- wurtzite beryllium oxide, P_O: HSE06 (remark: an unsure finite-size correction; the host's gap may be too narrow; not checked against measurements) ε(5+/2+) − Ev 2.42 eV, Ec − ε(5+/2+) 7.14 eV
- substitutional W at one Se site next to a vacant Se site in the same Se plane of freestanding single-layer 2H-WSe₂: dielectric-dependent range-separated hybrid r²SCAN (remark: such values missed their lab check) ε(2+/+) − Ev -0.20 eV, Ec − ε(2+/+) 2.78 eV, vacuum-aligned ε(+2/+1) -5.97 eV, ε(+/0) − Ev 0.65 eV, Ec − ε(+/0) 1.93 eV, vacuum-aligned ε(+1/0) -5.12 eV
- rhombohedral lanthanum aluminate [No. 167], V_O, ground-state structure at each charge state q: DD-r²SCAN (remark: not checked against measurements) ε(2+/+) − Ev 3.97 eV
- monoclinic InGaZnO₄ (IGZO) [No. 10], Sn_Ga-N_O pair, chemically ordered cations, lowest-energy relaxed structure in each charge state: r2SCAN (remark: its two charges lie on unlike sites or axes; not checked against measurements) ε(+/0) − Ev 0.52 eV, pressure coefficient of ε(+1/0) − EV -13 meV/GPa, pressure coefficient of EC − ε(+1/0) 32 meV/GPa
- cubic MgO (magnesium oxide) [No. 225], Pdᵢ: DD-RSH-CAM (remark: a lower state may be missing; less sure for a partly filled d or f shell; the host's gap may be too wide; this method missed its lab check) ε(3+/2+) − Ev 1.44 eV, Ec − ε(3+/2+) 7.09 eV, ε(2+/+) − Ev 3.31 eV, Ec − ε(2+/+) 5.22 eV, ε(+/0) − Ev 4.55 eV, Ec − ε(+/0) 3.98 eV
- monoclinic ScAl₇N₈ [No. 8], Ti_Sc, chemically ordered alloy: DD-RSH-CAM (remark: less sure for a partly filled d or f shell; this method missed its lab check) ε(+/0) − Ev 4.16 eV, Ec − ε(+/0) 1.85 eV, ε(0/−) − Ev 5.67 eV, Ec − ε(0/−) 0.34 eV
- monoclinic zirconia [No. 14], V_O, O site, CN = 3 (Zr), d_avg = 2.09 Å, M = 1 μB (q = +1), 0 μB (q = 0), metastable at q = 0: r2SCAN (remark: this method missed its lab check) ε(+/0) − Ev 3.39 eV, Ec − ε(+/0) 0.76 eV
- 2H-MoSe2 [P63/mmc], Ge on Mo's site: r²SCAN+rVV10 with HSE06 band edges (remark: a charge may not be stable) ε(+/0) − Ev 0.03 eV, Ec − ε(+/0) 1.37 eV
- monoclinic HfZrO₄ (HZO) [No. 7], Hᵢ, spin magnetic moments of 0 and 1 μB in charge states +1 and 0, respectively: HSE06 (remark: one charge is never the lowest (negative U)) ε(+/0) − Ev 5.27 eV, Ec − ε(+/0) 0.35 eV
- rutile titanium dioxide [No. 136], Ag_Ti: r²SCAN with HSE06 band edges (remark: less sure for a partly filled d or f shell; a charge may not be stable; the host's gap is unsure) ε(+/0) − Ev 0.79 eV, Ec − ε(+/0) 2.59 eV, ε(0/−) − Ev 0.99 eV, Ec − ε(0/−) 2.39 eV
- wurtzite AlN [P63mc], Pb on Al's site: G₀W₀@r²SCAN + r²SCAN relaxation energies (remark: spin-orbit coupling matters here, and is left out; the host's gap may be too narrow; not converged with the cell's size; not checked against measurements) ε(+/0) − Ev 3.73 eV, ε(0/−) − Ev 3.93 eV
- As2Se3 [C2/m], interstitial W: G₀W₀@r²SCAN + r²SCAN+rVV10 relaxation energies (remark: a lower state may be missing; spin-orbit coupling matters here, and is left out; less sure for a partly filled d or f shell; a charge may not be stable; an unsure finite-size correction; not converged with the cell's size; not checked against measurements) ε(5+/4+) − Ev -0.04 eV